When molybdenum (uniaxial strain ε = +2.4% along [001]) is calculated with r2SCAN+rVV10, the density of states within about 0.2 eV of the Fermi level is 0.574 states/eV per atom, the mean Fermi velocity is 8.261 10⁵ m/s and the uniaxial stress, positive in tension is 9.709 GPa.
We ran DFT (PBEsol) on TiNi₂Ga (space group P4/mmm) ((001) in-plane biaxial strain of -1.6%) and found that its computed band gap is 0.0 eV.
We ran CAM-B3LYP on In₇Te₁₀ (space group R32) (under 1.5 GPa pressure) and found that its computed smallest direct gap is 4.366 eV.
When chalcopyrite CuBS₂ (+1.12% [110]/[001] shear strain) is calculated with DFT (PBEsol), the energy relative to the unstrained cell is 0.462 meV/atom and the shear stress is 0.958 GPa.